Formula; Case; Method; Remark; Result
otherwise clean germanium (001)-(2×1) surface; "reaction GeH3* → GeH2* + H* (decomposition of an adsorbed fragment; the group's H moves to a surface Ge atom that is bonded to its site, and its Ge atom bonds to a surface Ge atom that is bonded to its site) at neighbouring atoms of two dimers in one row (Ge-GeH3 and Ge-H), 2.56 nm² simulation cell"; r2SCAN+rVV10; a state with two lone dangling bonds may have a lower, spin-polarized form; "H-Ge internuclear distance across the new bond in the optimized product structure 1.55 Å; formed Ge-Ge bond length in the final state (FS) 2.43 Å"
Si0.5Ge0.5(100)-(2×1), with one Cl on each dimer atom; reaction Cl* + SiH3Me → H* + SiH2MeCl (SiH3Me = methylsilane), 1.22 nm² cell; r2SCAN+rVV10; one random arrangement of the alloy; length of the H-Ge bond created by the reaction, measured in the product 1.53 Å